Computed values

crystal & case & theory & remark & solute segregation energy with respect to its preferred site in bulk NiSi (negative = favourable) [eV] \\
\hline
interstitial C at the 104° (2 -3 5)/(-1 0 -1) asymmetric grain boundary in MnP-type NiSi & MLIP stability rank 2/147 (rank 1 most stable), solute coverage 0.79 atoms/nm² & RPBE & not checked against measurements; may depend on the cell's size & -1.48 \\